At the a collision-limit estimate on r²SCAN-D4//PBE0-D3(BJ) level, the gas-phase reaction Mo(NEt2)4 → Mo(NEt2)3 + NEt2 (remark: not checked against measurements) shows an upper bound on log10(k∞/s⁻¹) at 200 °C of -6.1, an upper bound on log10(k∞/s⁻¹) at 300 °C of -1.3 and an upper bound on log10(k∞/s⁻¹) at 400 °C of 2.1.